DFT results

At the transition-state theory on rev-vdW-DF2//r²SCAN+rVV10 (no better than guessing on published processes) level, the initial uptake of (benzene)(1,3-cyclohexadiene)ruthenium after the inhibitor butanethiol (100 Pa; a full layer wherever it stays) on bare TiN(100) surface relative to an amorphous Si3N4 surface with NH2 and NH densities of 4.3 and 4.3 nm⁻² (gas-phase precursor at a pressure of 10 Pa) (remark: this method missed its lab check on sticking probabilities; first steps on ideal surfaces, not a film's selectivity; one patch of a glass that a learned potential made; the limits are for a further step that takes 1 s or no time; the slab has a lower form; this approach missed its lab check on selectivity; uptake on Si3N4 may be too low; uptake on TiN(100) may be too low) shows a lower limit of lg(r_TiN(100)/r_Si3N4) at 150 °C of -55.8, a lower limit of lg(r_TiN(100)/r_Si3N4) at 250 °C of -45.2, a lower limit of lg(r_TiN(100)/r_Si3N4) at 350 °C of -38.0, an upper limit of the common logarithm of the ratio of the uptake rate on the (100) surface of TiN to that on Si3N4 at 150 °C of -50.0, an upper limit of the common logarithm of the ratio of the uptake rate on the (100) surface of TiN to that on Si3N4 at 250 °C of -37.7 and an upper limit of the common logarithm of the ratio of the uptake rate on the (100) surface of TiN to that on Si3N4 at 350 °C of -30.5.